DFT results

[rev-vdW-DF2] CH2CH2CHC adsorbed on the Rh(211) surface: shortest C–Rh bond length between adsorbate and surface = 2.01 Å, longest C–C bond in the adsorbed species = 1.52 Å, length of the longest C-H bond within the adsorbed species = 1.11 Å